formula & space group & system & functional & remark & result \\
\hline
Ba2SnB6S12 & R-3 & - & r²SCAN & - & ρ$_{calc}$ 2.94 g/cm³; decomposition energy ΔE$_{d}$ (compound minus competing phases) 5 meV per atom; cohesive energy E$_{c}$ 4.73 eV per atom \\
orthorhombic ZrIrAu & Cmcm & - & r²SCAN & - & bulk elastic modulus 171 GPa \\
orthorhombic SrCaHf$_{2}$O$_{6}$ & Pmn2$_{1}$ & substitutional F on the O site & the study of a defect in HSE06 (in r2SCAN+rVV10's lattice) & - & dopant donor ionisation energy from the conduction-band edge calculated with HSE06 0.04 eV; HSE06 defect acceptor level above the VBM 6.04 eV; deepest defect level from the nearest band edge (HSE06) 0.04 eV \\
monoclinic CsBa$_{2}$TcO$_{6}$ & P2$_{1}$/c & - & r²SCAN & - & formation energy per atom -2.2 eV per atom \\
monoclinic Li$_{2}$Gd$_{4}$Bi$_{8}$O$_{19}$ & C2 & - & r²SCAN & - & atomic volume 17 A^3/atom \\
SrPb6Cu2S8 & C222 & - & r²SCAN & - & formation energy per atom -0.8 eV per atom \\
hexagonal Hf$_{2}$N$_{3}$H$_{2}$(0001) & P6$_{3}$/mmc & - & r2SCAN+D4 & - & WF 1.8 eV \\
LiMg2AsI2 & P-3m1 & (01-11) surface & r2SCAN+rVV10 & - & surface energy 0.4 J m-2 \\
Eu2HoTaO6 & P21/c & - & r²SCAN & - & ρ$_{calc}$ 8.98 g/cm³; decomposition energy ΔE$_{d}$ (compound minus competing phases) -16 meV per atom \\
monoclinic ordered Sn$_{0.75}$Ge$_{0.25}$O$_{2}$ & C2/c & - & r²SCAN & - & ρ$_{calc}$ 6.91 g/cm³; decomposition energy ΔE$_{d}$ (compound minus competing phases) 32 meV per atom; cohesive energy E$_{c}$ 4.82 eV per atom \\
hexagonal VO$_{2}$ & P6$_{3}$/mmc & - & r2SCAN+rVV10 & the magnetic order is undecided & total magnetic moment per atom 0.3 Bohr magnetons per atom \\
Ca2NbO4F & Pnma & - & HSE & - & calculated min. direct gap 5.53 eV; ρ$_{calc}$ 3.62 g/cm³; decomposition energy ΔE$_{d}$ (compound minus competing phases) -4 meV per atom \\
Co2B & I4/mcm & (312) surface & r²SCAN & - & surface energy 2.8 J m-2 \\
CsIrO3 & P63/mmc & - & HSE & - & calculated min. direct gap 1.38 eV \\
triclinic K$_{24}$Bi$_{7}$AuCl$_{48}$ & P-1 & - & HSEsol & - & atomic volume 31 A^3/atom \\
orthorhombic TaCoSi & Pnma & - & r²SCAN & - & atomic volume 13 A^3/atom \\
TiTc & Pm-3m & - & r²SCAN & - & bulk elastic modulus 217 GPa \\
tetragonal WMnIr$_{2}$ & P4/mmm & - & r²SCAN & - & G 160 GPa; Young's modulus E 395 GPa \\
orthorhombic Ba$_{3}$Hf$_{5}$O$_{13}$ & Pmma & - & HSE & - & calculated min. direct gap 5.26 eV \\
YHf3N5 & Cm & interstitial He & r²SCAN & in a cell of 18 atoms & binding energy of a single interstitial He atom -0.64 eV; ΔV$_{rel}$(He_i) 1.5 Å³ \\
tetragonal Li$_{6}$Cd$_{2}$ZnSi$_{3}$Se$_{12}$ & I-4 & - & r2SCAN+rVV10 & - & bulk elastic modulus 39 GPa \\
monoclinic Ca$_{2}$Gd$_{4}$Al$_{7}$Si$_{3}$O$_{23}$N & C2 & site: Gd4 & PBEsol ΔSCF & - & Stokes shift energy of trivalent cerium 0.29 eV \\
trigonal Ge$_{2}$S$_{3}$ & P-31m & - & r²SCAN & - & total magnetic moment per atom 0.0 Bohr magnetons per atom \\
Li5AlO4 & Pmmn & (101) surface & r²SCAN & - & IP 5.0 eV \\